Calculated properties

amorphous InGaZnO4 of low density (4.75 g/cm³), O atom (bonded to 2 In and 1 Ga; 1.91 Å from the defect) at interstitial H (charge -1; as a hydroxyl; nearest metals Zn at 2.4 Å, In at 2.6 Å, In at 2.6 Å, In at 2.9 Å and Zn at 3.2 Å) by LAK on r2SCAN geometries (remark: such values missed their lab check; a learned potential made the glass; it may ionize in a larger cell; metals trap two of the electrons, and in HSE06 such forms are almost never as stable as charge +1) -> quadrupole coupling C_Q of ¹⁷O 4.05 MHz